Calculated properties

anisotropic Eliashberg theory in r2SCAN gives ZrN in R-3m (spin-orbit: if heavy) a r2SCAN superconducting critical temperature from the anisotropic Eliashberg equations with any spin–orbit coupling (SOC) correction applied of 7.1 K. r²SCAN predicts that PaNbO5 in #57 has a total magnetic moment per atom of 0.00 Bohr magnetons per atom. r²SCAN gives the (10-11) surface of Y3Th6N8 in P-31m a surface formation energy of 1.44 J m⁻². r2SCAN, at 300 K with vibrations predicts that Sc2Fe3Co in #212 has a vibrationally corrected r²SCAN volume at 300 K of 14.61 Å³/atom. r2SCAN+rVV10 gives a (331)-oriented surface of Cd7ZnTe8 in #216 a surface formation energy of 0.47 J m⁻². r2SCAN+rVV10 gives HgC6 in #191 a volume per atom of 14.7 Å³/atom. r²SCAN gives ZnSc2O4 in #227 a shear elastic modulus of 80 GPa and an E of 207 GPa. r²SCAN predicts that MgCd in #123 (spin-orbit: if heavy) has a phonon-limited resistivity at 300 K along the most conductive direction (r2SCAN, with any spin-orbit correction) of 5.02 μΩ-cm, a resistivity along the most resistive direction divided by that along the least resistive (r²SCAN, any spin-orbit correction included) of 1.14, a Ziman resistivity ρe-ph at T = 77 K (r²SCAN plus SOC correction, if any) of 1.12 μΩ-cm, a temperature coefficient of the phonon-limited resistivity at 300 K (r2SCAN, with any spin-orbit correction) of 0.347 % per K, a Drude momentum relaxation time of electrons at 300 K in r2SCAN, with any spin-orbit coupling correction included of 11.5 fs and an ωp (r2SCAN + SOC correction, if any) of 8.83 eV.